First-principles data

crystal; space group; case; theory; remark; result
TiVSi2; Pmmm; +1.2% shear strain between [100] and [010]; DFT-r2SCAN; -; "average nearest-neighbor distance 2.533 Å; shortest center-to-vertex distance in the V coordination polyhedron 2.533 Å; maximum first-shell bond length around vanadium 2.815 Å"
InGaAl2N4; Pm; +1.5% shear strain between [001] and [010]; DFT-PBE; -; "average nearest-neighbor distance 1.936 Å; shortest center-to-vertex distance in the Al coordination polyhedron 1.854 Å; maximum first-shell bond length around aluminum 1.965 Å"
GeGa2Te4; -; atomically thin sheet; DFT-PBE; -; "average nearest-neighbor distance 2.800 Å; thickness d from the bottommost to the topmost atom 10.30 Å; cell length a 4.074 Å; Ga-site bond length averaged over the 6 nearest neighbours 2.887 Å"
LaB2C2; P4/mbm; +2% biaxial strain in the (001) plane, other dimensions held; DFT-PBE; -; "average nearest-neighbor distance 1.829 Å; shortest center-to-vertex distance in the La coordination polyhedron 2.872 Å; maximum first-shell bond length around lanthanum 2.918 Å"
TaW2N3; P-62c; +2.4% biaxial strain in the (0001) plane, other dimensions held; DFT-PBE; -; "average nearest-neighbor distance 2.241 Å; shortest center-to-vertex distance in the Ta coordination polyhedron 2.241 Å; maximum first-shell bond length around tantalum 2.241 Å"
Al2CoCu; P4/mmm; +2.4% uniaxial strain along [110], other dimensions held; DFT-PBEsol; -; "average nearest-neighbor distance 2.476 Å; shortest center-to-vertex distance in the Co coordination polyhedron 2.448 Å; maximum first-shell bond length around cobalt 2.488 Å"
HgSO4; Pmn21; on the lattice of CdSO4; DFT-PBE; -; "average nearest-neighbor distance 1.617 Å; Hg-site bond length averaged over the 6 nearest neighbours 2.464 Å"
K2TaNbO6; R3m; -1.5% biaxial strain in the (0001) plane; DFT (LDA); doubtful; "average nearest-neighbor distance 2.071 Å; shortest center-to-vertex distance in the K coordination polyhedron 2.738 Å; maximum first-shell bond length around potassium 2.864 Å; strain perpendicular to the (0001) plane 1.157 %"
Cr2S3; R-3; on the lattice of Cr2Se3; DFT-PBE; -; "average nearest-neighbor distance 2.455 Å; S-site bond length averaged over the 4 nearest neighbours 2.498 Å"
VTa3P4; Pmm2; on the lattice of VMo3P4; DFT-PBE; -; "average nearest-neighbor distance 2.412 Å; Ta-site bond length averaged over the 6 nearest neighbours 2.468 Å"
PdZnAl4; I422; +2.4% biaxial strain in the (100) plane, other dimensions held; DFT-PBE; -; "average nearest-neighbor distance 2.662 Å; shortest center-to-vertex distance in the Pd coordination polyhedron 2.571 Å; maximum first-shell bond length around palladium 2.717 Å"
Ga3PAs2; P3m1; -3% uniaxial strain along [1-100], other dimensions held; DFT-PBEsol; -; "average nearest-neighbor distance 2.373 Å; shortest center-to-vertex distance in the Ga coordination polyhedron 2.352 Å; maximum first-shell bond length around gallium 2.444 Å"
Zr3HfO8; P-4m2; +3% biaxial strain in the (110) plane, other dimensions held; DFT-PBEsol; -; "average nearest-neighbor distance 2.072 Å; shortest center-to-vertex distance in the O coordination polyhedron 2.072 Å; maximum first-shell bond length around oxygen 2.074 Å"
Cu2CdGeO4; I4mm; on the lattice of Cu2CdSnO4; DFT-r2SCAN; -; "average nearest-neighbor distance 2.027 Å; Ge-site bond length averaged over the 4 nearest neighbours 2.003 Å"
WCo; P-6m2; on the lattice of WRu; DFT-PBEsol; -; "average nearest-neighbor distance 2.724 Å; Co-site bond length averaged over the 12 nearest neighbours 2.739 Å"
La3In; P63/mmc; -3.6% biaxial strain in the (10-10) plane, other dimensions held; DFT-PBEsol; -; "average nearest-neighbor distance 3.225 Å; shortest center-to-vertex distance in the La coordination polyhedron 3.188 Å; maximum first-shell bond length around lanthanum 3.773 Å"